Computed values

- monoclinic Hf<sub>2</sub>TiS<sub>5</sub>Se in Cm: PET-OMat-S+D3(BJ) (machine-learned potential) atomic volume 20.9 Å³ per atom
- orthorhombic La<sub>2</sub>FeGe<sub>4</sub> in Amm2, (110) slab, d<sub>slab</sub> = 7.6 Å: DFT-HSE06 calculated energy band gap 0.00 eV
- monoclinic ZrSnS<sub>4</sub> in P2<sub>1</sub>/m, ultrathin sheet, 2 monolayers: DFT (LDA) cleavage energy 0.26 J/m²
- triclinic V<sub>3</sub>W<sub>3</sub>Mo in P-1: DFT-PBEsol elastic-constant Debye temperature T<sub>D</sub> 371.3 K
- trigonal LaH<sub>2</sub>I in P-3m1: rVV10 bulk modulus 35 GPa
- orthorhombic Ta<sub>3</sub>Nb<sub>2</sub>Fe in Cmmm, neutral Vac<sub>Ta</sub> (next to 4 Fe, 4 Nb and 6 Ta), periodic cell with 24 atoms: DFT-HSE06 N(E) within ~0.4 eV of E<sub>F</sub> 0.898 states/eV per atom, electron spin polarization in an energy window around E<sub>F</sub> 3.94 %, total spin magnetic moment of the cell 5.028 μ_B, largest on-site spin moment 2.857 μ_B
- rhombohedral ZnGeN<sub>2</sub> in R3m, (11-20) slab, d<sub>slab</sub> = 9.6 Å: DFT (LDA) ionization potential (IP) 5.61 eV
- monoclinic Mg<sub>6</sub>Pd<sub>5</sub>Sn in C2/m, neutral Vac<sub>Pd</sub> (site 3 of 3), 24-atom cell, chemical potentials of the pure elements: rev-vdW-DF2 (remark: doubtful: it includes the strain energy of another functional's geometry) energy of formation 1.47 eV
- rhombohedral Ca<sub>2</sub>LaZn<sub>2</sub>Ga<sub>2</sub> in R-3m: MACE-MPA-0 (machine-learned potential) arithmetic mean of the Voigt and Reuss shear moduli 16.85 GPa, Young's modulus (Voigt–Reuss–Hill average) 39.44 GPa, elastic tensor component C<sub>11</sub> 83.74 GPa, elastic tensor component C<sub>12</sub> 18.41 GPa, elastic tensor component C<sub>13</sub> 16.14 GPa, elastic tensor component C<sub>33</sub> 10.13 GPa
- Tm, (001)-oriented film, about 8 Å thick, with lanthanum in place of the outermost thulium: DFT-PBEsol nearest-neighbor distance averaged over all atoms 3.477 Å, thickness d from the bottommost to the topmost atom 4.819 Å, nearest-neighbour distance from a substitution site to the rest of the slab 3.477 Å
- tetragonal LaRhAsO in P4/nmm, Pb<sub>As</sub>, site fraction 1/8: DFT-PBEsol ΔE<sub>sub</sub> 1.20 eV
- monoclinic LiAlSiGeO<sub>6</sub> in P2: HLE16 reciprocal of the direction-averaged inverse hole effective mass 3.116 m0
- LaTi2Zn9 in R-3m, Zr substituting for Ti, 25% Zr: PBEsol+DMFT largest paramagnetic-state d-shell local moment at long times 1.102 μ_B, largest instantaneous d-shell magnetic moment 1.975 μ_B
- BaPtAs2O8 in C2/m, neutral O vacancy (site 3 of 3), 36-atom cell, from the pure elements: DFT-HSE06 energy of formation 2.32 eV
- 211 MAX phase Ta<sub>2</sub>AlC, Fe<sub>Al</sub>, site fraction 1/8: DFT-r2SCAN N(E) within ~0.4 eV of E<sub>F</sub> 0.324 states/eV per atom, electron spin polarization in an energy window around E<sub>F</sub> -3.31 %, largest on-site spin moment 3.157 μ_B
- trigonal Ba<sub>2</sub>H<sub>3</sub>I in P-3m1, (11-20) slab, d<sub>slab</sub> = 4.4 Å: DFT-HSE06 calculated energy band gap 3.99 eV
- rhombohedral CaY<sub>2</sub>Al<sub>9</sub> in R-3m, neutral Y<sub>Ca</sub>, 48-atom cell, chemical potentials of the pure elements: WC (remark: doubtful: it includes the strain energy of another functional's geometry) energy of formation -0.30 eV
- tetragonal BaNiSi in P4/nmm, (100) slab, d<sub>slab</sub> = 12.0 Å: rMS-RPBEl N(E) within ~0.2 eV of E<sub>F</sub> 0.778 states/eV per atom
- orthorhombic VSe<sub>2</sub> in Cmce: r²SCAN+D3(BJ) largest on-site spin moment 1.102 μ_B
- cubic ZrFe in Pm-3m, neutral Fe<sub>Zr</sub>, in the zirconium-rich limit, using a cell of 32 atoms: DFT-PBEsol (remark: doubtful: the cells may be in different spin or electronic states, so their differences needn't come from the stated change) energy of formation 1.92 eV
- orthorhombic PdAu<sub>3</sub>In in Cmcm, (110) slab, d<sub>slab</sub> = 8.0 Å: DFT-r2SCAN nearest-neighbor distance averaged over all atoms 2.766 Å, distance between the top and bottom atomic planes of the slab 7.165 Å, shortest interatomic distance 2.693 Å
- LaY5Ni4Au4 in P1: DFT-r2SCAN E<sub>form</sub> -0.69 eV per atom
- ScRhPt2 in P4/mmm, Ta substituting for Sc, 1 in 8: DFT-r2SCAN N(E) within ~0.4 eV of E<sub>F</sub> 0.715 states/eV per atom
- D022 NbAl<sub>3</sub>: optB88-vdW N(E) within ~0.4 eV of E<sub>F</sub> 0.178 states/eV per atom
- NiV<sub>2</sub>Se<sub>4</sub>, (010)-oriented film, about 8 Å thick, with tellurium in place of the outermost selenium: optPBE-vdW vacuum work function 4.97 eV
- Ba5Ag in P4/mmm, Pt substituting for Ag, 1 in 4: SevenNet-l3i5 (machine-learned potential) (remark: doubtful: it relaxed to a cell whose proportions differ from the given one's by over 8%) ΔE<sub>sub</sub> -1.06 eV
- hexagonal Mo<sub>4</sub>Cr<sub>3</sub> in P6/mmm: DFT-PBEsol N(E) within ~0.4 eV of E<sub>F</sub> 0.976 states/eV per atom
- Pt2SSe3, sheet: TM (remark: doubtful) ionization potential (IP) 5.97 eV
- monoclinic Ni<sub>4</sub>ZnAl in C2/m, (100) slab, d<sub>slab</sub> = 3.8 Å: HISS N(E) within ~0.2 eV of E<sub>F</sub> 0.589 states/eV per atom
- rhombohedral BiInF<sub>6</sub> in R-3: PET-MAD-S 1.6 (machine-learned potential) (remark: doubtful: it relaxed to a cell whose proportions differ from the given one's by over 8%) arithmetic mean of the Voigt and Reuss shear moduli 13.85 GPa, Young's modulus (Voigt–Reuss–Hill average) 32.55 GPa, elastic tensor component C<sub>11</sub> 26.31 GPa, elastic tensor component C<sub>12</sub> 0.41 GPa, elastic tensor component C<sub>13</sub> 19.08 GPa, elastic tensor component C<sub>33</sub> 59.10 GPa
- trigonal Cs<sub>2</sub>SnCl<sub>6</sub> in P-3m1: vdW-DF2 electron band mass 0.70 m0
- tetragonal Sc<sub>5</sub>SiSe<sub>4</sub> in I4/m, (100) slab, d<sub>slab</sub> = 17.1 Å: DFT-r2SCAN N(E) within ~0.2 eV of E<sub>F</sub> 0.457 states/eV per atom